## La₂Cu₂Tl [P4/mbm]
DFT (r2SCAN) results
formation energy: -0.31 eV/atom